formula & case & functional & remark & surface stress along the cell's 5.21 Å edge (positive if tensile) [N/m] & surface stress perpendicular to the cell's 5.21 Å edge (positive if tensile) [N/m] & magnitude of the shear surface stress along the cell's 5.21 Å edge [N/m] \\
\hline
unsupported (100) nanosheet comprising 4 cationic layers of m-Hf0.5Zr0.5O2 (P21/c) & layered order with Hf and Zr each on every other plane, no surface passivation & r2SCAN+rVV10 & not checked against measurements & 0.67 & -0.59 & 0.00 \\